DFT results

According to r2SCAN, Ge2B2O5 (P1) (remark: signs depend on the cell's orientation) has a piezoelectric stress constant (e31) of -0.11 C m⁻², a piezoelectric stress constant (e32) of -0.34 C m⁻², a piezoelectric stress constant (e33) of 0.11 C m⁻², a piezoelectric stress constant (e34) of 0.12 C m⁻², a piezoelectric stress constant (e35) of -0.35 C m⁻² and a piezoelectric stress constant (e36) of -0.21 C m⁻².
At the r²SCAN+rVV10 and r²SCAN level, Sb2TeS2 (R3m) (remark: signs depend on the cell's orientation) shows a piezoelectric stress constant (e15) of -0.72 C m⁻², a piezoelectric stress constant (e22) of 4.02 C m⁻², a piezoelectric stress constant (e31) of -0.23 C m⁻² and a piezoelectric stress constant (e33) of -0.74 C m⁻².
According to PBEsol+U, MgEu2Si2O7 (P-421m) (remark: signs depend on the cell's orientation) has a piezoelectric stress constant (e14) of 0.06 C m⁻² and a piezoelectric stress constant (e36) of -0.15 C m⁻².
According to PBEsol+U, Ti2FeMnO6 (P1) (remark: signs depend on the cell's orientation) has a piezoelectric stress constant (e11) of -0.20 C m⁻², a piezoelectric stress constant (e12) of -0.09 C m⁻², a piezoelectric stress constant (e13) of -0.07 C m⁻², a piezoelectric stress constant (e14) of 0.14 C m⁻², a piezoelectric stress constant (e15) of -0.07 C m⁻² and a piezoelectric stress constant (e16) of 0.09 C m⁻².
According to r²SCAN and HSE06, CuNaPO4 (P212121) (remark: signs depend on the cell's orientation) has a piezoelectric stress constant (e14) of -0.14 C m⁻², a piezoelectric stress constant (e25) of 0.04 C m⁻² and a piezoelectric stress constant (e36) of -0.07 C m⁻².
At the r2SCAN level, BaSi7N10 (Pc) (remark: signs depend on the cell's orientation) shows a piezoelectric stress constant (e31) of -0.07 C m⁻², a piezoelectric stress constant (e32) of 0.23 C m⁻², a piezoelectric stress constant (e33) of 0.12 C m⁻² and a piezoelectric stress constant (e35) of -0.15 C m⁻².
At the r2SCAN level, GaRuFeTa (F-43m) (remark: signs depend on the cell's orientation) shows a piezoelectric stress constant (e14) of -0.31 C m⁻².
At the r²SCAN+rVV10 and r²SCAN level, Cd2TeS (R3m) (remark: signs depend on the cell's orientation) shows a piezoelectric stress constant (e15) of -0.09 C m⁻², a piezoelectric stress constant (e22) of -0.13 C m⁻², a piezoelectric stress constant (e31) of -0.03 C m⁻² and a piezoelectric stress constant (e33) of 0.30 C m⁻².
According to r2SCAN, MgGeP2 (P-4m2) (remark: signs depend on the cell's orientation) has a piezoelectric stress constant (e15) of -0.08 C m⁻² and a piezoelectric stress constant (e31) of -0.11 C m⁻².
At the r2SCAN level, Pb2TiO7Se2ClF (P21) (remark: signs depend on the cell's orientation) shows a piezoelectric stress constant (e34) of -0.06 C m⁻² and a piezoelectric stress constant (e36) of 0.00 C m⁻².
According to r2SCAN, Ta7LuO19 (P-6c2) (remark: signs depend on the cell's orientation) has a piezoelectric stress constant (e22) of 0.06 C m⁻².
At the r2SCAN level, β-LiAsSe2 (remark: signs depend on the cell's orientation) shows a piezoelectric stress constant (e31) of 0.08 C m⁻², a piezoelectric stress constant (e32) of -0.05 C m⁻², a piezoelectric stress constant (e33) of -0.39 C m⁻² and a piezoelectric stress constant (e35) of -0.15 C m⁻².